DFT results

Task: estimate the DD-r²SCANH result for tetragonal lithium magnesium orthosilicate (I4̄2m).
Answer: computed band gap 9.02 eV

Q: What does an optimally tuned hybrid with spin-orbit coupling give for MgHfF6 (Fm-3m)?
A: The computed band gap is 13.31 eV.

Task: estimate the HSE06 hybrid DFT result for rhombohedral tantalum oxide nitride (R3̄m).
Answer: computed band gap 2.29 eV
As measured, TaON (P21/c) has a band gap of 2.5 eV.

Task: estimate the r2SCAN meta-GGA result for tetragonal K₂CoMnS₄ (I4̄).
Answer: computed band gap 0.00 eV

Q: What does DFT (PBE) give for rhombohedral SbBO₃ (R3)?
A: The computed band gap is 4.26 eV.

Task: estimate the DFT (PBE) result for orthorhombic uranium monosilicide (Pnma).
Answer: computed band gap 0.00 eV

Q: What does r²SCAN+U give for orthorhombic Ca₂CoMnO₅ (Ima2)?
A: The computed band gap is 0.00 eV.

Task: estimate the r2SCAN meta-GGA result for monoclinic Na₃MgNi₄O₈ (P2/m).
Answer: computed band gap 0.39 eV

Q: What does HSE06 hybrid DFT give for orthorhombic Li₄HfO₃F₂ (Immm)?
A: The computed band gap is 6.00 eV.

Task: estimate the r²SCAN+rVV10 result for orthorhombic ReO₃Cl (Immm).
Answer: computed band gap 2.11 eV

Q: What does HSE06 hybrid DFT give for K2PtBi2 (Cmcm)?
A: The computed band gap is 0.39 eV.

Task: estimate the r²SCAN+D4 result for As3PO2S4 (P21/m).
Answer: computed band gap 2.09 eV

Task: estimate the r²SCAN+rVV10 result for CsAg2Te2 (I4/mmm).
Answer: computed band gap 0.00 eV

Q: What does r2SCAN meta-GGA give for cubic NiOsSi (F4̄3m)?
A: The computed band gap is 0.00 eV.

Task: estimate the r2SCAN meta-GGA result for rhombohedral potassium iodate (R3m).
Answer: computed band gap 4.74 eV
In the lab, KIO3 (P1) shows an optical gap of 4.02 eV (single crystal, 298 K, optical absorption edge).

Q: What does HSE06 hybrid DFT give for alpha-RbAlF4 (P4/mbm)?
A: The computed band gap is 9.35 eV.